First-principles data

According to AM05, TaMo4 (space group I4/m) has a DOS near EF (about ±0.2 eV) of 0.481 states/eV per atom. At the r2SCAN+rVV10 level, TiMoNi (space group I4mm, No. 107) shows a DOS near EF (about ±0.2 eV) of 0.923 states/eV per atom, a mean carrier speed at the Fermi energy of 2.737 10⁵ m/s, an unscreened plasma energy averaged over polarisation directions of 4.137 eV, a Drude plasma frequency for light polarized in the basal plane of 4.151 eV, an intraband plasma energy for polarisation parallel to the c axis of 4.110 eV and a mean ρ0 × λ over crystal directions of 11.64 10⁻¹⁶ Ω m². According to PBEsol, Pt2CoIn (space group P4/mmm) (on the lattice of Pt2AuIn) has a DOS near EF (about ±0.2 eV) of 1.281 states/eV per atom, a mean carrier speed at the Fermi energy of 1.964 10⁵ m/s, a spin polarization near the Fermi level of -80.71 % and a largest on-site spin moment of 1.782 μ_B. According to mBEEF, Ru5Ni (space group P-6m2, No. 187) (+3.6% strain applied along the [1-100] axis) has a DOS near EF (about ±0.2 eV) of 0.870 states/eV per atom, an E_strained − E_unstrained of 21.34 meV/atom and a tension-positive uniaxial stress of 15.20 GPa. At the r2SCAN level, La2Cr2O3S2 (space group I4/mmm, No. 139) (remark: not the ground state) shows a DOS near EF (about ±0.2 eV) of 0.261 states/eV per atom, a spin polarization near the Fermi level of 99.42 % and a largest on-site spin moment of 3.262 μ_B. At the HISS level, Ga3Al2N3P2 (space group R3m) shows a DOS near EF (about ±0.2 eV) of 0.014 states/eV per atom. According to BLYP, V2MoCr (space group Fm-3m, No. 225) (+1.5% strain applied along the [110] axis) has a DOS near EF (about ±0.2 eV) of 0.855 states/eV per atom, a mean carrier speed at the Fermi energy of 5.106 10⁵ m/s, an E_strained − E_unstrained of 1.143 meV/atom and a tension-positive uniaxial stress of 1.619 GPa. At the HSE12+SOC level, NbTiN (space group P4/nmm, No. 129) shows a DOS near EF (about ±0.2 eV) of 0.288 states/eV per atom. According to PBEsol, In3AlN3Sb (space group Cm, No. 8) has a DOS near EF (about ±0.2 eV) of 0.050 states/eV per atom, a shear modulus (VRH average) of 40.07 GPa, a Hill-averaged Young's modulus of 106.4 GPa, a νH of 0.328, a longitudinal wave velocity of the polycrystalline aggregate of 4.962 km s⁻¹ and a polycrystalline transverse sound velocity of 2.513 km s⁻¹. At the PBEsol level, ordered Hf0.5Zr0.5Cu2 (space group F-43m, No. 216) shows a DOS near EF (about ±0.2 eV) of 1.275 states/eV per atom, a shear modulus (VRH average) of 44.65 GPa, a Hill-averaged Young's modulus of 121.6 GPa, a C11 of 196.8 GPa, a C12 of 121.9 GPa and a C44 of 50.23 GPa. At the HSE06 level, TaNbRu3 (space group Cmcm, No. 63) shows a DOS near EF (about ±0.2 eV) of 0.384 states/eV per atom. According to BEEF-vdW, Cu2SnGeP4 (space group I-4, No. 82) has a DOS near EF (about ±0.2 eV) of 0.532 states/eV per atom. At the PBEsol level, MgPb2Sn2Se5 (space group R3m, No. 160) shows a DOS near EF (about ±0.2 eV) of 0.022 states/eV per atom. According to PBEsol, TaWRu4Pt2 (space group C2/m, No. 12) has a DOS near EF (about ±0.2 eV) of 0.716 states/eV per atom, a shear modulus (VRH average) of 184.3 GPa, a Hill-averaged Young's modulus of 464.5 GPa, a νH of 0.260, a longitudinal wave velocity of the polycrystalline aggregate of 5.830 km s⁻¹ and a polycrystalline transverse sound velocity of 3.318 km s⁻¹. At the SOGGA level, YZrSnC (space group P63mc, No. 186) shows a DOS near EF (about ±0.2 eV) of 0.259 states/eV per atom. According to vdW-DF3-opt1, Hf3S5Te (space group P3m1, No. 156) has a DOS near EF (about ±0.2 eV) of 0.207 states/eV per atom. According to WC, TiP-type ZrAs (+5.4% [11-20]/[0001] shear strain) has a DOS near EF (about ±0.2 eV) of 0.325 states/eV per atom. According to r2SCAN, HfTaNb2Ge2 (space group I4mm, No. 107) has a DOS near EF (about ±0.2 eV) of 0.345 states/eV per atom. At the PBEsol level, Rb3AgTe (space group P63/m, No. 176) (cell parameters taken from Cs3AgTe) (remark: doubtful) shows a DOS near EF (about ±0.2 eV) of 0.423 states/eV per atom. At the HSE06 level, BiCuO4 (space group Cmmm, No. 65) (biaxially strained by -0.5% in the (001) plane) shows a DOS near EF (about ±0.2 eV) of 0.211 states/eV per atom, an E_strained − E_unstrained of 0.380 meV/atom and an average in-plane stress (tensile positive) of -1.242 GPa. At the TM level, ScSnTe (space group P4/nmm, No. 129) shows a DOS near EF (about ±0.2 eV) of 0.488 states/eV per atom. At the LAK level, Ta4GeC2P (space group P-6m2, No. 187) shows a DOS near EF (about ±0.2 eV) of 0.241 states/eV per atom. According to r2SCAN+D3(BJ), Sr6CuN (space group C2/m) (on the lattice of Sr6AuN) has a DOS near EF (about ±0.2 eV) of 0.717 states/eV per atom. According to M11-L, NiRh2Al3 (space group P-3m1) has a DOS near EF (about ±0.2 eV) of 0.712 states/eV per atom. At the LDA level, Ti4InSnC2 (space group P-6m2, No. 187) shows a DOS near EF (about ±0.2 eV) of 0.383 states/eV per atom. At the WC level, Au2Si (space group Fm-3m, No. 225) shows a DOS near EF (about ±0.2 eV) of 0.359 states/eV per atom and a mean carrier speed at the Fermi energy of 11.69 10⁵ m/s. According to vdW-DF3-opt1, Ti2AuZn (space group I4/mmm, No. 139) has a DOS near EF (about ±0.2 eV) of 1.118 states/eV per atom and a mean carrier speed at the Fermi energy of 3.847 10⁵ m/s. At the mBEEF level, V5Cr (space group P4/mmm, No. 123) shows a DOS near EF (about ±0.2 eV) of 1.507 states/eV per atom. According to HSE06, beta-MoGe2 (space group I4/mmm) (-2.4% uniaxial strain along [100]) has a DOS near EF (about ±0.2 eV) of 0.088 states/eV per atom, an E_strained − E_unstrained of 9.065 meV/atom and a tension-positive uniaxial stress of -8.184 GPa. At the HSE06 level, L12 TiPd3 (+1.5% strain applied along the [111] axis) shows a DOS near EF (about ±0.2 eV) of 0.308 states/eV per atom, a mean carrier speed at the Fermi energy of 3.122 10⁵ m/s, an E_strained − E_unstrained of 2.958 meV/atom and a tension-positive uniaxial stress of 4.188 GPa. According to rev-vdW-DF2, Hf2CrIn (space group P4/mmm, No. 123) (+0.8% strain applied along the [100] axis) has a DOS near EF (about ±0.2 eV) of 0.729 states/eV per atom, a mean carrier speed at the Fermi energy of 3.153 10⁵ m/s, an E_strained − E_unstrained of 0.450 meV/atom and a tension-positive uniaxial stress of 0.971 GPa. At the r2SCAN+D3(BJ) level, Mo4N3 (space group Cmmm) shows a DOS near EF (about ±0.2 eV) of 0.454 states/eV per atom.